Calculated properties

| compound | case | method | remark | initial-state Ga 1s binding-energy shift (relative to its element's mean in the defect-free film) [eV] | initial-state Ga 1s binding-energy shift (relative to the same atom without the defect) [eV] |
|---|---|---|---|---|---|
| a-InGaZnO4 (cooling rate 3 K/ps) | Ga atom (bonded to 4 O; 3.81 Å from the defect) at an O vacancy holding one H (charge +1; as H on metal; the missing O was bonded to 3 In; nearest metals In at 2.1 Å, In at 2.1 Å, In at 2.2 Å, Zn at 2.9 Å and Ga at 3.4 Å) | r2SCAN | not checked against measurements; a learned potential made the glass; without the cell's charged background, about 0.2 eV higher per unit of positive charge; with the core hole its sign may differ | 0.34 | 0.09 |